Calculated properties

The (110) surface plane of tetragonal Pb$_2$Nd$_2$Ca$_4$CO (P4/mmm, No. 123) was studied in DFT (r2SCAN), where its electron work function equals 2.1 eV.

The (150) surface plane of orthorhombic tungsten aluminium boride (WAlB) (Cmcm, No. 63) was studied in DFT (r2SCAN), where its electron work function equals 4.6 eV.

The (20$\bar{2}$1) surface plane of trigonal Sn$_5$Ca (P$\bar{3}$m1, No. 164) was studied in DFT (r2SCAN), where its electron work function equals 3.9 eV.

The (011) surface plane of orthorhombic ZnNiSc (Cmcm, No. 63) (NSP calculation) was studied in DFT (r2SCAN), where its electron work function equals 3.6 eV.

The (11-26) surface of Po3Te2 (R-3m) was studied in r²SCAN+rVV10, where its electron work function equals 4.6 eV.

The (10-10) surface of NaPd3Hg4Tl (P6/mmm) was studied in DFT (r2SCAN), where its electron work function equals 3.0 eV.

The (10-13) surface of HgCd2 (P63/mmc) was studied in r²SCAN+rVV10, where its electron work function equals 4.2 eV.

Within DFT (r2SCAN), the (10-14) surface of Zr2BS (R-3m) is found to have an electron work function of 3.6 eV.

The (001) surface of CaFe2Co2 (I4/mmm) was studied in DFT (r2SCAN), where its electron work function equals 2.6 eV.

The (100) surface plane of pyrite-type nickel diphosphide (NSP calculation) was studied in DFT (r2SCAN), where its electron work function equals 5.0 eV.

Within DFT (r2SCAN), the (101) surface plane of tetragonal LaBa$_4$O$_4$ (I4/m, No. 87) is found to have an electron work function of 2.4 eV.

The (110) surface plane of orthorhombic BeOsYB (Pna2$_1$, No. 33) was studied in DFT (r2SCAN), where its electron work function equals 2.6 eV.

The (211) surface plane of cubic CdTe$_3$ (Im$\bar{3}$m, No. 229) was studied in r²SCAN+rVV10, where its electron work function equals 4.7 eV.

Within DFT (r2SCAN), the (001) surface of Hf2Te (C2/m) is found to have an electron work function of 3.4 eV.

The (101) surface plane of tetragonal AuAgNa$_4$ (P4/mcc, No. 124) was studied in DFT (r2SCAN), where its electron work function equals 2.8 eV.

Within DFT (r2SCAN), the (0001) surface plane of trigonal GaNiLi (P$\bar{3}$m1, No. 164) (NSP calculation) is found to have an electron work function of 3.3 eV.

The (011) surface of Pa3C (Immm) was studied in r²SCAN+rVV10, where its electron work function equals 3.2 eV.

The (110) surface plane of tetragonal TiHfN$_2$ (P4/mmm, No. 123) was studied in DFT (r2SCAN), where its electron work function equals 2.3 eV.

Within DFT (r2SCAN), the (100) surface plane of monoclinic Au$_6$Pt$_2$Pd$_{19}$O$_{30}$ (C2/m, No. 12) is found to have an electron work function of 5.9 eV.

The (11$\bar{2}$1) surface plane of trigonal Au$_3$Cs$_2$Br (P$\bar{3}$m1, No. 164) was studied in r²SCAN+rVV10, where its electron work function equals 3.0 eV.

The (0001) surface plane of trigonal Zr$_3$Te$_2$I$_6$ (P$\bar{3}$m1, No. 164) was studied in r²SCAN+rVV10, where its electron work function equals 4.4 eV.

The (001) surface plane of tetragonal Zr$_2$ScN$_3$ (P4/nmm, No. 129) was studied in DFT (r2SCAN), where its electron work function equals 2.1 eV.

The (10$\bar{1}$4) surface plane of rhombohedral ZnLaO (R$\bar{3}$m, No. 166) was studied in DFT (r2SCAN), where its electron work function equals 3.0 eV.

Within DFT (r2SCAN), the (201) surface plane of cubic AlIrNb$_6$ (Pm$\bar{3}$, No. 200) is found to have an electron work function of 4.1 eV.